- SrLaCrO4 [I4mm]: r2SCAN magnon velocity (minimum) 0.13 km s⁻¹
- AlOsO4 [I4_1md, no. 109]: r2SCAN magnon velocity (minimum) 9.0 km s⁻¹
- VZn2 [I4/mmm]: r2SCAN (remark: The state that began with all its spins parallel has lost its moments, and lies 141 meV per spin above this order in r2SCAN, which is far less than parallel spins do in the model. So its spins don't follow the model, and none of these values can be relied on) magnon velocity (minimum) 58 km s⁻¹
- V2GeN [P6_3/mmc, no. 194]: r2SCAN (remark: The state that began with all its spins parallel has moments of quite other sizes, and lies 45 meV per spin above this order in r2SCAN, which is far less than in the model. So its spins don't follow the model, and none of these values can be relied on) magnon velocity (minimum) 53 km s⁻¹